Computed values

SCAN predicts that CaHfCo5Ni5 [Cmm2] has a magnetic moment per atom of 0.81 μ_B/atom.